When the ZrH2F + F⁻ channel of DEA to gaseous ZrH2F2 is calculated with PBE0-D3(BJ)//ωB97X-D3(BJ) (remark: not checked against measurements), the reaction threshold energy from thermochemistry at 0 K is 3.55 eV. We ran CCSD(T)//ωB97X-D3(BJ) on the gas-phase dissociative electron attachment e⁻ + SiH3(CH2SiMe3) → SiH2(CH2SiMe3) + H⁻ (remark: not checked against measurements) and found that its reaction threshold energy from thermochemistry at 0 K is 3.18 eV.